Calculated properties

We ran rev-vdW-DF2 on the surface dissociation step CH$_3$CH$_2$CH$_3$* + * → CH$_3$CH$_2$CH$_2$* + H* on Al/Sc-terminated Al$_3$Sc(111) (remark: this method missed its lab check) and found that its activation barrier from the adsorbed reactant is 1.34 eV and its energy of the transition state relative to the gas-phase reactant is 0.95 eV.
When [Ag(S$_2$O$_3$)$_2$]³⁻(aq) (linear, singlet, ligand bound by 2 S; ligand, in any protonation state: thiosulfate) is calculated with ωB97M-V/SMD//B3LYP-D4 with no outer waters, the HOMO energy is -8.246 eV, the LUMO energy (may be a diffuse state) is 0.652 eV, the continuum solvation energy is -1505.6 kJ/mol and the dipole moment (about the center of mass) is 10.58 D.
We ran harmonic transition-state theory on r²SCAN+rVV10//rev-vdW-DF2 on Al(CH₃CH(CH₂)CH₃)2* + RuCl₄* → Al(CH₃CH(CH₂)CH₃)2Cl* + RuCl₃* on the Al-terminated RuAl(100) surface (remark: the same calculation in rev-vdW-DF2 missed its lab check on barriers; the barrier may be too low, as DFT didn't follow the whole path) and found that its log10 of the forward rate constant in s⁻¹ (200 °C, per site at unit coverages) is 8.9, its log10 of the forward rate constant in s⁻¹ (300 °C, per site at unit coverages) is 9.5 and its log10 of the forward rate constant in s⁻¹ (400 °C, per site at unit coverages) is 9.9.
We ran optB88-vdW//rev-vdW-DF2 on the elementary step Ti(CH$_3$C(CH$_2$)CH$_3$)Br$_3$* → TiBr$_3$* + CH$_3$C(CH$_2$)CH$_3$* over γ-TiAl(110) with Al termination (remark: this method puts whole depositions too far uphill) and found that its reaction energy (each species adsorbed separately) is -0.10 eV.
We ran r²SCAN-D4//ωB97X-D3(BJ) on the gas-phase dissociative ionization e⁻ + ZrCl4(NH3) → ZrCl3(NH3) + Cl⁺ + 2 e⁻ (remark: not checked against measurements) and found that its thermochemical threshold energy at 0 K is 17.85 eV.
When the reaction COH* → OH* + C* on Si-terminated C49-TiSi2(021) (axes a < c < b) is calculated with harmonic transition-state theory on rev-vdW-DF2 (remark: this method missed its lab check on barriers), the log10 of the forward rate constant in s⁻¹ (200 °C) is 10.1, the log10 of the forward rate constant in s⁻¹ (300 °C) is 10.5, the log10 of the forward rate constant in s⁻¹ (400 °C) is 10.7 and the log10 of the backward rate constant in s⁻¹ (300 °C, per site at unit coverages) is -6.2.
When SrNi$_2$As$_2$ (space group I4/mmm) (structure optimized with r2SCAN) is calculated with r²SCAN + Boltzmann transport with a constant mean free path (remark: this method missed its lab check; the bands' parts of the mean Hall coefficient nearly cancel, so unequal scattering could change even its sign; so anisotropic that a polycrystal's value can lie far from the mean), the ordinary weak-field Hall coefficient at 295 K (negative if electron-like) (field along a) is 0.220 ×10⁻¹⁰ m³/C, the ordinary weak-field Hall coefficient at 295 K (negative if electron-like) (field along c) is -0.221 ×10⁻¹⁰ m³/C and the ordinary weak-field Hall coefficient at 295 K (negative if electron-like) (averaged over directions) is 0.073 ×10⁻¹⁰ m³/C.
We ran r²SCAN on Ti on Rh's site at the top of the slip by 1/6[11-2] on (111) in Rh (space group Fm-3m) and found that its Bader charge of Ti (on the site nearest the fault plane) is 1.55 e, its distance from Ti to its nearest atom (on the site nearest the fault plane) is 2.612 Å, its Bader charge of Ti (far from the fault) is 1.55 e, its distance from Ti to its nearest atom (far from the fault) is 2.669 Å and its relaxation volume (far from the fault) is 1.0 Å³.